DFT results

| formula | space group | functional | remark | mixing energy relative to LaN and YN in the Fm3̄m structure [meV atom⁻¹] |
|---|---|---|---|---|
| tetragonal LaYN₂ | P4/mmm, No. 123 | rSCAN | doubtful: it includes the strain energy of another functional's geometry | 98.31 |
| cubic LaY₃N₄ | Pm3̄m, No. 221 | HSE06 | doubtful: it includes the strain energy of another functional's geometry | 77.67 |
| cubic La₃YN₄ | Pm3̄m, No. 221 | PBEsol | doubtful: the cell and its end members may not have kept one structure | 59.42 |